DFT results

Task: estimate the ωB97X-D3(BJ) result for the transition state of the gas-phase oxidative addition TaHCp2 + N2H4 → TaH(NH2)2Cp2 (step 1 of 2 along the triplet reaction coordinate).
Answer: N-N distance (bond that the reaction breaks) 1.44 Å, N-N Mayer bond order (bond that the reaction breaks) 0.97, Ta-N distance (shorter bond that the reaction forms) 2.23 Å, Ta-N Mayer bond order (shorter bond that the reaction forms) 0.49, Ta-N distance (longer bond that the reaction forms) 2.58 Å and Ta-N Mayer bond order (longer bond that the reaction forms) 0.16

Task: estimate the ωB97X-D3(BJ) result for the reactant complex of the gas-phase oxidative addition Rh(C2H4)(acac) + N2H4 → Rh(C2H4)(acac)(NH2)2 (singlet; acac: acetylacetonate).
Answer: N-N distance (bond that the reaction breaks) 1.46 Å, N-N Mayer bond order (bond that the reaction breaks) 1.04, Rh-N distance (shorter bond that the reaction forms) 2.05 Å, Rh-N Mayer bond order (shorter bond that the reaction forms) 0.54, Rh-N distance (longer bond that the reaction forms) 2.99 Å and Rh-N Mayer bond order (longer bond that the reaction forms) 0.04